| formula | symmetry | system | method | remark | result |
|---|---|---|---|---|---|
| Co2 Ni8 Zn1 | C2/m | - | PBEsol+SOC | - | net moment 0.68 μB per atom |
| Bi1 Sb3 Se4 Te2 | Cm | isolated sheet, layer count 2 | r2SCAN+D3(BJ) | doubtful | ionization potential 5.54 eV |
| Bi2 Br7 Cs1 | P-1 | substitutional Sn impurity at the Bi site (site 2 of 2), 1 of 8 replaced | DFT-LDA | - | net spin moment of the cell 1 μB; largest spin moment on one atom 0.309 μB |
| gamma-TiAl | P4/mmm | substitutional Cr impurity at the Al site, 1 of 16 replaced | DFT (PBEsol) | - | substitution energy 1.06 eV |